The reaction RuCpEt(CO)2 → Ru(C5H5)(CO)2* + Et* (RuCpEt(CO)2 = dicarbonyl(cyclopentadienyl)(ethyl)ruthenium) at a full inhibitor layer of acetic acid (bound by AcOH → C2H3O2* + ½ H2; 5.6 per nm²) on bare TiN(100) (1.78 nm² cell, gas at 10 Pa) was studied in transition-state theory on rev-vdW-DF2//r2SCAN+rVV10 (remark: not checked against measurements; an unconfirmed saddle; with estimated vibrations), where its Arrhenius activation energy E_a with the adsorbed state as initial state, T = 250 °C equals 2.42 eV, its log10 of the rate constant from the adsorbed state in s⁻¹ at 250 °C equals -9.6 and its log10(r_fwd / s⁻¹) per site at 250 °C, reverse reaction neglected equals -21.0.

The reaction HfCl4 → HfCl3* + Cl* at a full inhibitor layer of (dimethylamino)trimethylsilane (bound by SiMe3(NMe2) → SiC5H14N* + H*; 2.7 per nm²) on CoSi₂(111) (bare, Si-Co-Si termination) (1.10 nm² surface unit cell, gas-phase pressure of 10 Pa) was studied in transition-state theory on rev-vdW-DF2//r2SCAN+rVV10 (remark: not checked against measurements; a surface atom is drawn up, over an unknown barrier; from a constrained structure, not a true saddle; the top may be a constrained point on the way into the layer; with estimated vibrations), where its Arrhenius activation energy E_a with the adsorbed state as initial state, T = 250 °C equals 1.78 eV, its log10 of the rate constant from the adsorbed state in s⁻¹ at 250 °C equals -5.1, its log10 k_r (reverse reaction, k_r in s⁻¹) at 250 °C equals 2.3 and its log10(r_fwd / s⁻¹) per site at 250 °C, reverse reaction neglected equals -15.4.

The reaction [C2H5O]* + HfCl4 → Cl* + [C2H5O]HfCl3 at a full inhibitor layer of ethanol (bound by EtOH → C2H5O* + ½ H2; 7.8 per nm²), less one molecule per cell, on distorted bare cubic TaN(100) surface (1.54 nm² surface unit cell, gas-phase pressure of 10 Pa) was studied in transition-state theory on rev-vdW-DF2//r2SCAN+rVV10 (remark: not checked against measurements; a higher saddle may lie on the way; an unconfirmed saddle; its electronic state is in doubt; the ideal slab's distortion is peculiar to this cell; with estimated vibrations), where its Arrhenius activation energy E_a with the adsorbed state as initial state, T = 250 °C equals 2.62 eV, its log10 of the rate constant from the adsorbed state in s⁻¹ at 250 °C equals -13.6 and its log10 of the probability of reaction per gas-surface collision at 250 °C equals -28.0.

Within transition-state theory on r2SCAN+rVV10, the reaction Hf(OtBu)4 → Hf(OtBu)3* + OtBu* (Hf(OtBu)4 = tetrakis(tert-butoxo)hafnium) on amorphous Al₂O₃ with 7.2 × 10¹⁴ F atoms/cm² (2.22 nm² surface unit cell, gas-phase pressure of 10 Pa) (remark: this method missed its lab check on sticking probabilities; a higher saddle may lie on the way; an unconfirmed saddle; includes a rearrangement of the surface; one patch of a glass that a learned potential made; the slab has a lower form; with estimated vibrations) is found to have an Arrhenius activation energy E_a with the adsorbed state as initial state, T = 250 °C of 0.27 eV, a lg(A/s⁻¹) for the forward reaction of the adsorbed reactant, T = 250 °C of 14.7 and a log10 of the rate constant from the adsorbed state in s⁻¹ at 250 °C of 12.1.

The reaction Ru(tmm)(CO)3 → C7H5O3Ru* + H* (by C-H scission; Ru(tmm)(CO)3 = tricarbonyl(trimethylenemethane)ruthenium) at a full inhibitor layer of aniline (bound by aniline → C6H6N* + ½ H2; 3.0 per nm²) on bare Rh(111) (0.99 nm² cell, gas at 10 Pa) was studied in transition-state theory on r2SCAN+rVV10 (remark: not checked against measurements; r2SCAN+rVV10's magnetism here may be an artefact; with estimated vibrations), where its Arrhenius activation energy E_a with the adsorbed state as initial state, T = 250 °C equals 1.74 eV, its lg(A/s⁻¹) for the forward reaction of the adsorbed reactant, T = 250 °C equals 11.3, its log10 of the rate constant from the adsorbed state in s⁻¹ at 250 °C equals -5.4, its log10 k_r (reverse reaction, k_r in s⁻¹) at 250 °C equals 8.5 and its log10 of the probability of reaction per gas-surface collision at 250 °C equals -16.3.

The reaction O-H* + RuCp2 → O-Ru(C5H5)* + CpH (RuCp2 = bis(cyclopentadienyl)ruthenium) on HfO₂(-111) (monoclinic, hydroxylated, terminal OH 2.3/nm², bridging OH 2.3/nm²) (1.31 nm² surface unit cell, gas-phase pressure of 10 Pa) was studied in transition-state theory on rev-vdW-DF2//r2SCAN+rVV10 (remark: this method missed its lab check on sticking probabilities; the reference surface relaxed to a lower form), where its Arrhenius activation energy E_a with the adsorbed state as initial state, T = 250 °C equals 1.76 eV, its log10 of the rate constant from the adsorbed state in s⁻¹ at 250 °C equals -4.9, its log10 k_r (reverse reaction, k_r in s⁻¹) at 250 °C equals 9.7 and its log10 of the probability of reaction per gas-surface collision at 250 °C equals -16.0.

The reaction CCTBA → C12H9Co2O6* + H* (by C-H scission; CCTBA = dicobalt hexacarbonyl tert-butylacetylene) at a full inhibitor layer of (dimethylamino)trimethylsilane (bound by SiMe3(NMe2) → SiC5H14N* + ½ H2; 1.9 per nm²), less one molecule per cell, on clean Ru(0001) (1.57 nm² surface unit cell, gas-phase pressure of 10 Pa) was studied in transition-state theory on r2SCAN+rVV10 (remark: not checked against measurements; an unconfirmed saddle; with estimated vibrations), where its Arrhenius activation energy E_a with the adsorbed state as initial state, T = 250 °C equals 0.16 eV, its lg(A/s⁻¹) for the forward reaction of the adsorbed reactant, T = 250 °C equals 13.1, its log10 of the rate constant from the adsorbed state in s⁻¹ at 250 °C equals 11.5, its log10 k_r (reverse reaction, k_r in s⁻¹) at 250 °C equals 7.0 and its log10 of the probability of reaction per gas-surface collision at 250 °C equals 0.0.

Within transition-state theory on ωB97M-V//r2SCAN+rVV10, the reaction Co(CO)3(NO) → Co(CO)2(NO)* + CO at a full inhibitor layer of (dimethylamino)trimethylsilane (bound by SiMe3(NMe2) + H* → SiC3H9* + C2H7N; 2.8 per nm²) on amorphous SiO2 with 4.1 OH per nm² (1.45 nm² cell, gas at 10 Pa) (remark: not checked against measurements; its electronic state is in doubt; one patch of a glass that a learned potential made; the slab has a lower form; with estimated vibrations) is found to have an Arrhenius activation energy E_a with the adsorbed state as initial state, T = 250 °C of 1.14 eV, a log10 of the rate constant from the adsorbed state in s⁻¹ at 250 °C of 2.6, a log10 k_r (reverse reaction, k_r in s⁻¹) at 250 °C of 11.2 and a log10 of the probability of reaction per gas-surface collision at 250 °C of -10.1.